Compound	Symmetry	System	Theory	Remark	Result
RuIr2Cu2Al4	C2	point defect Fe_{Ru}, substituted fraction x = 1/4	LDA	-	density of states N(E) averaged over approximately EF ± 0.4 eV 0.642 states/eV per atom; spin polarization near the Fermi level -0.95 %; cell spin magnetic moment 2.889 μ_B; max. atomic spin moment ms 1.681 μ_B
Co2PtNi2Al5	P4mm	-	LAK	-	density of states N(E) averaged over approximately EF ± 0.4 eV 0.453 states/eV per atom
MgAu2ZnAl (11-20) surface	P3m1	slab thickness = 4.4 Å	PBEsol	-	surface energy σ 0.95 J/m²
W4STe7	Cm	-	r2SCAN+rVV10	-	lattice parameter a 28.91 Å; b-axis length 3.489 Å; unit cell dimension c 6.037 Å
InGa2As2Sb	I-4m2	(100) surface, 8.4 Å film	r2SCAN	-	calculated bandgap energy 0.88 eV
Ti2Co3Ni	R-3m	point defect Sc_{Ti}, substituted fraction x = 1/8	r2SCAN	doubtful: the cells may be in different spin or electronic states, so their differences needn't come from the stated change	density of states N(E) averaged over approximately EF ± 0.4 eV 0.918 states/eV per atom
InGeBr3 (10-10) surface	R-3	slab thickness = 8.4 Å	PBEsol	-	electron affinity 3.43 eV
Ru2Cl5Br	Amm2	-	PBEsol+DMFT	-	long-time d-shell moment in the paramagnet (maximum over sites) 0.356 μ_B; maximum instantaneous local moment of a d shell 1.406 μ_B